r2SCAN with semicore states run on amorphous In-Zn oxide (In:Zn = 1:2), O atom (bonded to 1 In and 3 Zn at 2.01 to 2.17 Å), defect-free, quenched sample 1 (remark: such values missed their lab check; a learned potential made the glass) finished: oxygen-17 quadrupolar coupling C_Q = 3.64 MHz
rev-vdW-DF2 run on the reaction AlH(acac)* → Al(acac)* + H* on Al-terminated RuAl(100), acac: acetylacetonate (remark: this method puts whole depositions too far uphill) finished: energy of reaction with all species adsorbed separately = 0.65 eV
ωB97M-V//ωB97X-D3(BJ) run on gas-phase dissociation cyclohexanone⁺ → C6H9O (SMILES O=C1[CH]CCCC1) + H⁺ (remark: not checked against measurements) finished: energy change on dissociation at 0 K = 8.26 eV
ωB97M-V//r2SCAN+rVV10 run on HBr adsorbed on dried amorphous SiO2, with strained, exposed Si and 1.4 free OH per nm², coverage 0.69 per nm², intact (remark: the same calculation in r2SCAN+rVV10 missed its lab check; one small patch, and a learned potential made the glass; the surface is metastable, as it has a lower form) finished: adsorption energy (negative if bound) = -0.38 eV
scalar-relativistic CCSD(T) run on molybdenum–antimony neutral-atom pair in isolation, lowest-energy state found, with respect to the isolated atoms (remark: not checked against measurements) finished: interaction potential at an internuclear distance of 0.8 Å = 609.5 eV, interaction potential at an internuclear distance of 0.9 Å = 380.3 eV, interaction potential at an internuclear distance of 1 Å = 247.7 eV, interaction potential at an internuclear distance of 1.1 Å = 164.9 eV, interaction potential at an internuclear distance of 1.2 Å = 110.6 eV, interaction potential at an internuclear distance of 1.3 Å = 74.37 eV
r²SCAN run on amorphous In-Ga-Zn-O (In:Ga:Zn = 2:1:1), Ga atom (bonded to 4 O; 2.73 Å from the defect) at interstitial H (charge +1; as a hydroxyl; nearest metals Ga at 2.3 Å, Zn at 2.5 Å, In at 2.7 Å, Ga at 2.7 Å and Zn at 2.8 Å) (remark: such values missed their lab check; a learned potential made the glass) finished: ⁷¹Ga quadrupole coupling constant (C_Q) = 16.7 MHz, quadrupole asymmetry parameter η = 0.73
transition-state theory on optB88-vdW//r2SCAN+rVV10 run on amorphous Al2O3 film surface with an areal OH density of 7.2/nm², reaction WF6 → WF5* + F*, 1.11 nm² slab cell, gas phase at 10 Pa (remark: r2SCAN+rVV10 missed its lab check on sticking probabilities; a higher saddle may lie on the way; includes a surface proton's move; one patch of a glass that a learned potential made; other bonds change too; the saddle may be that of another motion; the slab has a lower form) finished: log10 of the rate constant from the adsorbed state in s⁻¹ at 250 °C = 10.0
transition-state theory on optB88-vdW//r2SCAN+rVV10 run on clean Ru(0001), reaction Ru(EtCp)2 → C14H17Ru* + H* (by C-H scission; Ru(EtCp)2 = bis(ethylcyclopentadienyl)ruthenium) at a full inhibitor layer of pyridine (bound by pyridine → pyridine*; 2.5 per nm²), less one molecule per cell,, 1.57 nm² slab cell, gas phase at 10 Pa (remark: not checked against measurements; assumes that the H is carried off; with estimated vibrations) finished: lg(r_net / s⁻¹) per site, competing pathways excluded, T = 150 °C = -0.2, lg(r_net / s⁻¹) per site, competing pathways excluded, T = 250 °C = 0.1, lg(r_net / s⁻¹) per site, competing pathways excluded, T = 350 °C = -0.1
PBE0-D3(BJ)/SMD//B3LYP-D4 with 12 explicit outer waters run on acid–base equilibrium [Zn(C2H3N3)(H2O)5]²⁺ ⇌ H⁺ + [Zn(C2H2N3)(H2O)5]⁺ in aqueous medium, ligand, in any protonation state: 1,2,4-triazole (remark: the same calculation in ωB97M-V/SMD missed its lab check; the method's mean absolute error on like measurements is 2.2 log units) finished: pKa (25 °C) = 6.5
r2SCAN-D4//ωB97X-D3(BJ) run on the gas-phase dissociative ionization e⁻ + Mg(allyl)2 → Mg(allyl) + allyl⁺ + 2 e⁻ (remark: not checked against measurements) finished: thermochemical threshold at 0 K = 10.31 eV
r2SCAN+rVV10 run on Mo(110) with half a monolayer of O adsorbed at three-fold hollows in a (2×1) pattern, surface Mo atom (bonded to 2 O and 10 Mo, and to O of the adsorbate; 1.1 Å below the adsorbate-free surface's top heavy atom) beside reacted MeSO3H (split into CH3O3S (on Mo) and H (on O)), coverage 0.89 × 10¹⁴ cm⁻² (remark: other products may be lower) finished: smallest bonded Mo–O distance = 2.04 Å, longest Mo-O bond distance = 2.07 Å, shortest Mo–Mo bond = 2.58 Å, Mo-Mo bond length (max) = 3.21 Å, length of the Mo-O bond to the adsorbed species = 2.34 Å
RPBE run on ruthenium impurity at the CSL Σ3 (111)[1-10] symmetric tilt boundary in face-centred cubic rhodium, 1 solute atom per 0.75 nm² (remark: only its sign in r2SCAN was checked against measurements) finished: solute-induced change in the work of separation per solute atom in the Rice-Wang model, solute staying where cleavage leaves it (negative = embrittling) = 0.30 eV
r²SCAN run on InP:Cd (F-43m, N_Cd = 7.3×10²⁰ cm⁻³, 3.7% of In sites), neutral dopants in a periodic supercell, undoped r2SCAN+rVV10 lattice parameters (remark: not checked against measurements) finished: difference in Fermi level depth in the valence band (with SOC minus without, undoped host, rigid bands, equal hole count) = 0.027 eV
DD-PBE0 on HSE06 geometries run on β-Si3N4 (P63/m), C on N's site, charge 0, spin 1/2, on the N site with 3 Si at a mean 1.73 Å, about C3h symmetry, nucleus: Si with 3 N at 1.73 to 1.74 Å and 1 C at 1.81 Å, 1.81 Å from the atom with the most spin, mean of 3 alike (remark: the isotropic part lacks core polarization) finished: isotropic HFCC of ²⁹Si = 37.3 MHz, A_dip(²⁹Si) (A∥ = A_iso + 2A_dip) = -1.31 MHz
GGA-PBEsol run on ScAu2 (I4/mmm), r2SCAN structure finished: ballistic-limit conductance per cross-sectional area, current crossing the (001) plane = 0.422 ×10¹⁵ S/m², ballistic-limit conductance per cross-sectional area, current crossing the (100) plane = 0.448 ×10¹⁵ S/m², ballistic-limit conductance per cross-sectional area, current crossing the (110) plane = 0.487 ×10¹⁵ S/m², ballistic-limit conductance per cross-sectional area, current crossing the (101) plane = 0.462 ×10¹⁵ S/m², ballistic-limit conductance per cross-sectional area, current crossing the (111) plane = 0.481 ×10¹⁵ S/m²
DFT-LDA run on rutile TiO2, (110) film strained 50% of the way to the lattice of MoO2, space group Imma, the ideal rutile cell's axes a ≤ b, single domain at 0 K and fixed strain (remark: the same calculation in r2SCAN+rVV10 missed its lab check; undoped rutile TiO2 comes out much too soft) finished: ΔD/(ε_0 ΔE) normal to the film between E = ±1 MV/cm = 86.9, out-of-plane induced polarization at 1 MV/cm = 7.61 μC/cm2, out-of-plane energy storage density at 1 MV/cm = 3.73 J/cm³
r2SCAN + Boltzmann transport with a constant mean free path run on Au, after r2SCAN structural relaxation (remark: this method missed its lab check) finished: Hall carrier concentration n_H at 295 K (from the magnitude of the mean R_H) = 8.93 ×10²² cm⁻³, Hall mobility at 295 K normalized to a 1 nm mean free path = 0.820 cm² V⁻¹ s⁻¹
PBEsol on rescaled RPBE geometries run on cubic Ni (Fm-3m, cubic), oxygen hopping between interstitial positions, FM (remark: the same calculation in RPBE missed its lab check on diffusivities) finished: activation barrier for 3D migration neglecting zero-point vibrational energy = 0.81 eV, migration energy E_m for three-dimensional diffusion including RPBE ZPE = 0.80 eV
transition-state theory on optB88-vdW//r2SCAN+rVV10 (no better than guessing on published processes) run on bare C54-TiSi2(001) versus amorphous SiO2 with 4.1 OH per nm², initial uptake of (cyclopentadienyl)tris(dimethylamido)hafnium with no inhibitor, precursor at 10 Pa (remark: r2SCAN+rVV10 missed its lab check on sticking probabilities; first steps on ideal surfaces, not a film's selectivity; one patch of a glass that a learned potential made; the limits are for a further step that takes 1 s or no time; the slab has a lower form; this approach missed its lab check on selectivity; uptake on TiSi2(001) may be too high) finished: lower limit of log10(uptake rate on TiSi2(001) / uptake rate on SiO2) at 350 °C = -3.2, upper limit of log10 of the uptake rate on TiSi2(001) over that on SiO2 at 350 °C = 0.0
r²SCAN run on Al0.67Sc0.33N, layered hexagonal, buckling suppressed by constraint, La dopant on 8.33% of cation sites, stress-free, Al28Sc16La4N48 SQS supercell, one configuration (remark: not checked against measurements) finished: lattice parameter a = 3.536 Å, unit-cell dimension along the c axis = 4.399 Å
r2SCAN on r2SCAN+rVV10 geometries run on p(2×2) asymmetric-dimer reconstruction of clean Ge(100), surface Ge atom (bonded to 3 Ge, and to C of the adsorbate; 0.4 Å below the adsorbate-free surface's top heavy atom) beside reacted GaMe3 (split into C2H6Ga (on Ge) and CH3 (on Ge)), coverage 0.78 × 10¹⁴ cm⁻² (remark: other products may be lower) finished: Q_Bader of Ge (ground state) = 0.40 e, Bader charge on core-ionised Ge, counting the hole's positive charge = 0.07 e
optB88-vdW//rev-vdW-DF2 run on cubic Mo3Si (Pm-3n, cubic), (1 0 0) facet, outer planes as cut: Mo2Si/Mo/Mo2Si/Mo at depths of 0.0/1.2/2.4/3.7 Å (remark: not checked against measurements) finished: surface energy γ (at mid-range chemical potentials) = 2.42 J m⁻²
RPBE run on the hcp Ru(0001) / about 10 Å of melt-quenched W2B / hcp Ru(0001) junction, the lowest in energy of 3 small samples, listed from the bottom up, close-packed rows parallel (remark: the same calculation in r2SCAN missed its lab check; a learned potential made the glass; the film has reacted with the leads) finished: rigid W_sep at the weakest rigid cut = 4.53 J m⁻², work of separation with relaxation, at the weakest rigid cut = 4.15 J m⁻², rigid W_sep of the interface between lower Ru and W2B = 5.43 J m⁻², unrelaxed separation work between the W2B and the overlying Ru = 5.02 J m⁻²
ωB97M-V//ωB97X-D3(BJ) run on the gas-phase dissociation GaMe3(NCMe)⁺ → GaMe3 + MeCN⁺, NCMe: acetonitrile (remark: not checked against measurements) finished: energy change on dissociation at 0 K = 4.74 eV
RPBE at r2SCAN's lattice run on 4H-SiC (P6_3mc, hexagonal), phosphorus-carbon pair (P_Si–C_i), 4H polytype, charge +1, Cs symmetry, local vibrational mode: the 2nd highest of 4, mainly a stretch of C-P (remark: the ground state's spin is unsure) finished: vibrational frequency in the harmonic approximation = 1017 1/cm
CCSD(T)//PBE0-D3(BJ) run on the gas-phase reaction SiF3 → SiF2 + F finished: bond strength as the dissociation enthalpy at T = 298 K = 436.1 kJ/mol
HSE06 on r2SCAN+rVV10 geometries run on HfO2 (polar orthorhombic Pca2₁) doped with Sc on 12.5% of the cation sublattice and charge-balanced by vacancies on 3.12% of O sites, (111) film, in-plane biaxial strain -2%, a single quasi-random Hf28Sc4O62 configuration (remark: not checked against measurements) finished: computed band gap (counting any defect levels) = 5.53 eV
RPBE//r2SCAN+rVV10 run on bare W(110), inhibitor layer of CF3C2H4SH (bound by CF3C2H4SH → C3H4SF3* + ½ H2), 1.48 nm² cell (remark: r2SCAN+rVV10 missed its lab check on layers' densities and losses; its electronic state is in doubt) finished: incremental reaction energy per molecule from 0 to 0.7 molecules per nm² = -1.63 eV, incremental reaction energy per molecule from 0.7 to 1.3 molecules per nm² = -1.48 eV, incremental reaction energy per molecule from 1.3 to 2 molecules per nm² = -1.57 eV, incremental reaction energy per molecule from 2 to 2.7 molecules per nm² = -1.40 eV, incremental reaction energy per molecule from 2.7 to 3.4 molecules per nm² = -1.19 eV, incremental reaction energy per molecule from 3.4 to 4 molecules per nm² = -0.78 eV
PBE0-D3(BJ)//ωB97X-D3(BJ) run on Cl-atom loss on electron ionization of gaseous HfCl2(NH2)2 (products: HfCl(NH2)2⁺ + Cl + 2 e⁻) (remark: not checked against measurements) finished: thermochemical threshold at 0 K = 11.74 eV
HSE run on near-interface H interstitial at coherently strained Al0.5Ga0.5N on GaN(0001), in GaN, 5.3 Å from the Ga-face GaN(0001)/Al0.5Ga0.5N interface (no. 1), bonded to 1 N for q = +1 and 3 Ga for q = -1 (remark: one site in one model; this method missed its lab check; includes rebonding) finished: ΔQ (+1/-1) = 7.7 amu^½ Å
harmonic transition-state theory on rev-vdW-DF2 run on reaction Ti(CH3CH(CH3)O)3N* → Ti(CH3CH(CH3)O)3* + N* on N/Ti-terminated TiN(100) (remark: this method missed its lab check on barriers; the saddle has no imaginary mode on a rigid slab) finished: log10(k_f/s⁻¹) at 200 °C = -11.7, log10(k_f/s⁻¹) at 300 °C = -7.3, log10(k_f/s⁻¹) at 400 °C = -4.2
transition-state theory on rev-vdW-DF2//r2SCAN+rVV10 run on H-covered Si(001)-2×1, strained by +3.0% in its plane, reaction Si3H8(g) + H* → SiH3* + Si2H6(g) (exchange with a surface group; the molecule's Si atom gives one of its own H atoms to the leaving group, and takes the surface's) at a surface Si atom, A = 2.51 nm² per surface cell (remark: not checked against measurements) finished: log10 k (s⁻¹) for barrier crossing from the adsorbed state, 800 °C = 4.5, log10 k (s⁻¹) for barrier crossing from the adsorbed state, 1000 °C = 5.7